Relaxed structures from a DFT study of these cases:
- a bilayer of α-In2Se3-type Ga2Te3 (fourfold side up) on α-In2Se3-type Ga2Te3 (fourfold side down) in AbBcA BaCcB stacking; sites lettered from the bottom, anions in capitals
- a bilayer of α-In2Se3-type Ga2Te3 (fourfold side up) on α-In2Se3-type Ga2Te3 (fourfold side down) midway between AbBcA BaCcB and AbBcA CbAaC stacking; sites lettered from the bottom, anions in capitals
- a bilayer of α-In2Se3-type Ga2Te3 (fourfold side up) on α-In2Se3-type Ga2Te3 (fourfold side down) in AbBcA AcBbA stacking; sites lettered from the bottom, anions in capitals
- a bilayer of α-In2Se3-type Ga2Te3 (fourfold side up) on α-In2Se3-type Ga2Te3 (fourfold side down) sliding from AbBcA BaCcB to AbBcA CbAaC stacking; sites lettered from the bottom, anions in capitals

They can include metastable forms, forms that only their symmetry keeps from distorting, and reference structures, such as a clean host or a free molecule. Many lattices were held, and may come from another functional.

A free-standing sheet (4 Ga and 6 Te atoms), relaxed in r2SCAN+rVV10:
10
Lattice="3.5448 -2.0466 0 3.5448 2.0466 0 0 0 31" pbc="T T F"
Te 0 0 6.504
Ga 2.363 0 7.746
Te 2.363 0 10.293
Ga 4.726 0 12.009
Te 0 0 13.393
Te 0 0 17.607
Ga 4.726 0 18.991
Te 2.363 0 20.707
Ga 2.363 0 23.254
Te 0 0 24.496

A free-standing sheet (4 Ga and 6 Te atoms), relaxed in r2SCAN+rVV10 with the layers' lateral shift held:
10
Lattice="3.5448 -2.0466 0 3.5448 2.0466 0 0 0 31" pbc="T T F"
Te 1.092 0 6.781
Ga 3.502 0 8.034
Te 2.423 0 10.329
Ga 3.6 0 12.615
Te 5.926 0 13.873
Te 1.218 0 17.27
Ga 5.945 0 18.663
Te 3.542 0 20.365
Ga 3.509 0 22.913
Te 1.146 0 24.155

A free-standing sheet (4 Ga and 6 Te atoms), relaxed in r2SCAN+rVV10:
10
Lattice="3.5448 -2.0466 0 3.5448 2.0466 0 0 0 31" pbc="T T F"
Te 0 0 6.934
Ga 2.363 0 8.176
Te 2.363 0 10.722
Ga 4.726 0 12.439
Te 0 0 13.824
Te 2.363 0 17.177
Ga 0 0 18.564
Te 4.726 0 20.275
Ga 4.726 0 22.823
Te 2.363 0 24.066

A free-standing sheet (4 Ga and 6 Te atoms), relaxed in r2SCAN+rVV10 with the layers' lateral shift held:
10
Lattice="3.5448 -2.0466 0 3.5448 2.0466 0 0 0 31" pbc="T T F"
Te 1.047 0 6.636
Ga 3.452 0 7.884
Te 2.41 0 10.189
Ga 3.654 0 12.431
Te 5.98 0 13.701
Te 1.76 0 17.289
Ga 6.534 0 18.556
Te 5.374 0 20.836
Ga 6.483 0 23.113
Te 4.072 0 24.366

A free-standing sheet (4 Ga and 6 Te atoms), relaxed in r2SCAN+rVV10 with the layers' lateral shift held:
10
Lattice="3.5448 -2.0466 0 3.5448 2.0466 0 0 0 31" pbc="T T F"
Te 7.041 0 6.86
Ga 2.316 0 8.103
Te 2.36 0 10.649
Ga 4.773 0 12.365
Te 0.053 0 13.751
Te 3.598 0 17.249
Ga 1.228 0 18.635
Te 5.904 0 20.351
Ga 5.861 0 22.897
Te 3.497 0 24.14

A free-standing sheet (2 Ga and 3 Te atoms), relaxed in r2SCAN+rVV10:
5
Lattice="3.5448 -2.0466 0 3.5448 2.0466 0 0 0 31" pbc="T T F"
Te 0 0 12.057
Ga 2.363 0 13.299
Te 2.363 0 15.845
Ga 4.726 0 17.563
Te 0 0 18.943

A free-standing sheet (2 Ga and 3 Te atoms), relaxed in r2SCAN+rVV10:
5
Lattice="3.5199 -2.0466 0 3.5199 2.0466 0 0 0 21" pbc="T T F"
Te 1.092 0 7.006
Ga 3.49 0 8.265
Te 2.39 0 10.543
Ga 3.572 0 12.81
Te 5.882 0 14.082

A free-standing sheet (2 Ga and 3 Te atoms), relaxed in r2SCAN+rVV10:
5
Lattice="3.5696 -2.0466 0 3.5696 2.0466 0 0 0 21" pbc="T T F"
Te 7.098 0 7.063
Ga 2.335 0 8.299
Te 2.38 0 10.845
Ga 4.805 0 12.562
Te 0.041 0 13.938

A free-standing sheet (4 Ga and 6 Te atoms), relaxed in rev-vdW-DF2:
10
Lattice="3.5668 -2.0593 0 3.5668 2.0593 0 0 0 32" pbc="T T F"
Te 0 0 7
Ga 2.378 0 8.265
Te 2.378 0 10.842
Ga 4.756 0 12.567
Te 0 0 13.973
Te 0 0 18.027
Ga 4.756 0 19.433
Te 2.378 0 21.158
Ga 2.378 0 23.735
Te 0 0 25

A free-standing sheet (4 Ga and 6 Te atoms), relaxed in rev-vdW-DF2 with the layers' lateral shift held:
10
Lattice="3.5668 -2.0593 0 3.5668 2.0593 0 0 0 32" pbc="T T F"
Te 1.077 0 7.327
Ga 3.505 0 8.601
Te 2.4 0 10.914
Ga 3.663 0 13.194
Te 6.001 0 14.48
Te 1.165 0 17.657
Ga 5.925 0 19.078
Te 3.566 0 20.776
Ga 3.589 0 23.354
Te 1.211 0 24.619

A free-standing sheet (4 Ga and 6 Te atoms), relaxed in rev-vdW-DF2:
10
Lattice="3.5668 -2.0593 0 3.5668 2.0593 0 0 0 32" pbc="T T F"
Te 0 0 7.475
Ga 2.378 0 8.74
Te 2.378 0 11.321
Ga 4.756 0 13.052
Te 0 0 14.468
Te 2.378 0 17.533
Ga 0 0 18.961
Te 4.756 0 20.674
Ga 4.756 0 23.256
Te 2.378 0 24.522

A free-standing sheet (4 Ga and 6 Te atoms), relaxed in rev-vdW-DF2 with the layers' lateral shift held:
10
Lattice="3.5668 -2.0593 0 3.5668 2.0593 0 0 0 32" pbc="T T F"
Te 1.039 0 7.152
Ga 3.464 0 8.422
Te 2.388 0 10.741
Ga 3.706 0 12.983
Te 6.048 0 14.281
Te 1.715 0 17.696
Ga 6.518 0 18.988
Te 5.381 0 21.315
Ga 6.6 0 23.571
Te 4.159 0 24.851

A free-standing sheet (4 Ga and 6 Te atoms), relaxed in rev-vdW-DF2 with the layers' lateral shift held:
10
Lattice="3.5668 -2.0593 0 3.5668 2.0593 0 0 0 32" pbc="T T F"
Te 6.875 0 7.404
Ga 2.118 0 8.668
Te 2.397 0 11.228
Ga 5.01 0 12.988
Te 0.245 0 14.395
Te 3.812 0 17.605
Ga 1.444 0 19.012
Te 5.964 0 20.772
Ga 5.685 0 23.332
Te 3.308 0 24.596

A free-standing sheet (2 Ga and 3 Te atoms), relaxed in rev-vdW-DF2:
5
Lattice="3.5668 -2.0593 0 3.5668 2.0593 0 0 0 32" pbc="T T F"
Te 0 0 12.52
Ga 2.378 0 13.785
Te 2.378 0 16.36
Ga 4.756 0 18.08
Te 0 0 19.48

A free-standing sheet (2 Ga and 3 Te atoms), relaxed in rev-vdW-DF2:
5
Lattice="3.5419 -2.0593 0 3.5419 2.0593 0 0 0 21" pbc="T T F"
Te 1.128 0 6.978
Ga 3.551 0 8.259
Te 2.377 0 10.535
Ga 3.574 0 12.83
Te 5.899 0 14.123

A free-standing sheet (2 Ga and 3 Te atoms), relaxed in rev-vdW-DF2:
5
Lattice="3.5918 -2.0593 0 3.5918 2.0593 0 0 0 21" pbc="T T F"
Te 6.94 0 7.026
Ga 2.145 0 8.283
Te 2.424 0 10.841
Ga 5.034 0 12.593
Te 0.218 0 13.982

A free-standing sheet (4 Ga and 6 Te atoms), relaxed in optB86b-vdW:
10
Lattice="3.5587 -2.0546 0 3.5587 2.0546 0 0 0 32" pbc="T T F"
Te 0 0 7.001
Ga 2.372 0 8.268
Te 2.372 0 10.842
Ga 4.745 0 12.562
Te 0 0 13.968
Te 0 0 18.032
Ga 4.745 0 19.438
Te 2.372 0 21.158
Ga 2.372 0 23.732
Te 0 0 24.999

A free-standing sheet (4 Ga and 6 Te atoms), relaxed in optB86b-vdW with the layers' lateral shift held:
10
Lattice="3.5587 -2.0546 0 3.5587 2.0546 0 0 0 32" pbc="T T F"
Te 1.073 0 7.335
Ga 3.496 0 8.612
Te 2.386 0 10.919
Ga 3.66 0 13.189
Te 5.992 0 14.478
Te 1.169 0 17.656
Ga 5.917 0 19.076
Te 3.558 0 20.772
Ga 3.575 0 23.348
Te 1.202 0 24.614

A free-standing sheet (4 Ga and 6 Te atoms), relaxed in optB86b-vdW:
10
Lattice="3.5587 -2.0546 0 3.5587 2.0546 0 0 0 32" pbc="T T F"
Te 0 0 7.476
Ga 2.372 0 8.743
Te 2.372 0 11.32
Ga 4.745 0 13.047
Te 0 0 14.462
Te 2.372 0 17.539
Ga 0 0 18.965
Te 4.745 0 20.675
Ga 4.745 0 23.253
Te 2.372 0 24.52

A free-standing sheet (4 Ga and 6 Te atoms), relaxed in optB86b-vdW with the layers' lateral shift held:
10
Lattice="3.5587 -2.0546 0 3.5587 2.0546 0 0 0 32" pbc="T T F"
Te 1.018 0 7.175
Ga 3.437 0 8.446
Te 2.372 0 10.767
Ga 3.723 0 12.987
Te 6.058 0 14.289
Te 1.713 0 17.685
Ga 6.505 0 18.978
Te 5.361 0 21.298
Ga 6.588 0 23.546
Te 4.15 0 24.829

A free-standing sheet (4 Ga and 6 Te atoms), relaxed in optB86b-vdW with the layers' lateral shift held:
10
Lattice="3.5587 -2.0546 0 3.5587 2.0546 0 0 0 32" pbc="T T F"
Te 6.869 0 7.409
Ga 2.123 0 8.675
Te 2.398 0 11.233
Ga 4.985 0 12.984
Te 0.232 0 14.393
Te 3.791 0 17.607
Ga 1.427 0 19.016
Te 5.957 0 20.767
Ga 5.681 0 23.325
Te 3.31 0 24.591

A free-standing sheet (2 Ga and 3 Te atoms), relaxed in optB86b-vdW:
5
Lattice="3.5587 -2.0546 0 3.5587 2.0546 0 0 0 32" pbc="T T F"
Te 0 0 12.523
Ga 2.372 0 13.789
Te 2.372 0 16.361
Ga 4.745 0 18.078
Te 0 0 19.477

A free-standing sheet (2 Ga and 3 Te atoms), relaxed in optB86b-vdW:
5
Lattice="3.5338 -2.0546 0 3.5338 2.0546 0 0 0 21" pbc="T T F"
Te 1.12 0 6.984
Ga 3.54 0 8.268
Te 2.361 0 10.538
Ga 3.576 0 12.821
Te 5.894 0 14.117

A free-standing sheet (2 Ga and 3 Te atoms), relaxed in optB86b-vdW:
5
Lattice="3.5836 -2.0546 0 3.5836 2.0546 0 0 0 21" pbc="T T F"
Te 6.931 0 7.029
Ga 2.147 0 8.288
Te 2.424 0 10.843
Ga 5.012 0 12.588
Te 0.209 0 13.978

A free-standing sheet (4 Ga and 6 Te atoms), relaxed in LDA:
10
Lattice="3.4968 -2.0189 0 3.4968 2.0189 0 0 0 31" pbc="T T F"
Te 0 0 6.668
Ga 2.331 0 7.912
Te 2.331 0 10.45
Ga 4.662 0 12.14
Te 0 0 13.53
Te 0 0 17.47
Ga 4.662 0 18.86
Te 2.331 0 20.55
Ga 2.331 0 23.088
Te 0 0 24.332

A free-standing sheet (4 Ga and 6 Te atoms), relaxed in LDA with the layers' lateral shift held:
10
Lattice="3.4968 -2.0189 0 3.4968 2.0189 0 0 0 31" pbc="T T F"
Te 1.017 0 7.042
Ga 3.393 0 8.293
Te 2.326 0 10.578
Ga 3.645 0 12.779
Te 5.937 0 14.052
Te 1.146 0 17.069
Ga 5.812 0 18.476
Te 3.498 0 20.129
Ga 3.514 0 22.669
Te 1.183 0 23.912

A free-standing sheet (4 Ga and 6 Te atoms), relaxed in LDA:
10
Lattice="3.4968 -2.0189 0 3.4968 2.0189 0 0 0 31" pbc="T T F"
Te 0 0 7.167
Ga 2.331 0 8.411
Te 2.331 0 10.953
Ga 4.662 0 12.641
Te 0 0 14.047
Te 2.331 0 16.952
Ga 0 0 18.373
Te 4.662 0 20.041
Ga 4.662 0 22.585
Te 2.331 0 23.829

A free-standing sheet (4 Ga and 6 Te atoms), relaxed in LDA with the layers' lateral shift held:
10
Lattice="3.4968 -2.0189 0 3.4968 2.0189 0 0 0 31" pbc="T T F"
Te 6.792 0 7.156
Ga 2.129 0 8.398
Te 2.346 0 10.929
Ga 4.858 0 12.64
Te 0.194 0 14.039
Te 2.745 0 16.963
Ga 0.43 0 18.376
Te 5.226 0 20.062
Ga 5.416 0 22.597
Te 3.084 0 23.84

A free-standing sheet (4 Ga and 6 Te atoms), relaxed in LDA with the layers' lateral shift held:
10
Lattice="3.4968 -2.0189 0 3.4968 2.0189 0 0 0 31" pbc="T T F"
Te 6.82 0 7.104
Ga 2.157 0 8.347
Te 2.351 0 10.877
Ga 4.825 0 12.568
Te 0.166 0 13.969
Te 3.663 0 17.031
Ga 1.328 0 18.432
Te 5.848 0 20.123
Ga 5.654 0 22.653
Te 3.323 0 23.896

A free-standing sheet (2 Ga and 3 Te atoms), relaxed in LDA:
5
Lattice="3.4968 -2.0189 0 3.4968 2.0189 0 0 0 31" pbc="T T F"
Te 0 0 12.082
Ga 2.331 0 13.325
Te 2.331 0 15.859
Ga 4.662 0 17.54
Te 0 0 18.918

A free-standing sheet (2 Ga and 3 Te atoms), relaxed in LDA:
5
Lattice="3.4723 -2.0189 0 3.4723 2.0189 0 0 0 21" pbc="T T F"
Te 0.324 0 7.074
Ga 2.645 0 8.321
Te 2.286 0 10.824
Ga 4.329 0 12.57
Te 6.621 0 13.936

A free-standing sheet (2 Ga and 3 Te atoms), relaxed in LDA:
5
Lattice="3.5213 -2.0189 0 3.5213 2.0189 0 0 0 21" pbc="T T F"
Te 6.882 0 7.088
Ga 2.182 0 8.324
Te 2.365 0 10.851
Ga 4.855 0 12.546
Te 0.149 0 13.916

A free-standing sheet (4 Ga and 6 Te atoms), relaxed in r2SCAN+rVV10 with the layers' lateral shift held:
10
Lattice="3.5448 -2.0466 0 3.5448 2.0466 0 0 0 31" pbc="T T F"
Te 3.318 1.72 6.803
Ga 2.136 -0.329 8.042
Te 2.365 0.006 10.548
Ga 4.947 0.316 12.368
Te 3.777 -1.713 13.724
Te 3.777 0.178 17.276
Ga 1.402 0.195 18.632
Te 5.909 0.506 20.452
Ga 2.136 -1.206 22.958
Te 3.318 0.838 24.197
